DFT results

Formula & Space group & Case & Theory & Remark & Electron effective mass [m0] \\
\hline
monoclinic ordered GaSe$_{0.5}$S$_{0.5}$ & No. 10 & - & AK13 & - & 0.49 \\
rhombohedral ZnPbTe$_2$ & No. 160 & -1% biaxial strain parallel to (0001) & SG4 & - & 0.34 \\
trigonal Ca$_3$SeTe$_2$ & No. 164 & lattice parameters set to Ca$_3$STe$_2$ values & MVS & - & 0.36 \\
pyrite PtN$_2$ & - & -0.8% biaxial strain parallel to (001) & PBEsol & doubtful & 0.56 \\
trigonal Mg$_2$BaP$_2$O$_8$ & No. 147 & -1% biaxial strain parallel to (0001) & r²SCAN & - & 0.53 \\
rhombohedral C$_3$H$_{12}$AlN & No. 160 & lattice parameters set to C$_3$H$_{12}$GaN values & HSE06+D3(BJ) & - & 1.60 \\
monoclinic CsHSe & No. 11 & - & vdW-DF2 & - & 0.34 \\
tetragonal VCu$_2$NaS$_4$ & No. 111 & -1.2% axial strain in the [110] direction & r²SCAN & - & 2.95 \\
orthorhombic ordered Ga$_{0.625}$Al$_{0.375}$As & No. 38 & - & PBEsol & - & 0.06 \\
orthorhombic Ga$_4$B$_3$P$_7$ & No. 44 & - & r²SCAN & - & 0.33 \\
cubic MnTlF$_3$ & No. 221 & +2% [001] uniaxial strain, lateral dimensions fixed & LDA+U & doubtful & 0.46 \\
monoclinic CdLi$_2$Te$_2$ & No. 11 & - & r²SCAN & doubtful: the result may have an error that comes from the set-up or the analysis & 0.34 \\
cubic Xe & No. 225 & - & HSE06+D3 & - & 0.45 \\
trigonal Mg$_5$CaAs$_4$ & No. 164 & +2% biaxial strain parallel to (0001) & PBEsol & doubtful: the k-points may have missed a band edge, or a crossing of bands & 0.39 \\
monoclinic InRbAs & No. 12 & - & r²SCAN & - & 0.21 \\
MgCd3Zn2Se6 & Cm & -1.5% biaxial strain in the (001) plane & r²SCAN & - & 0.13 \\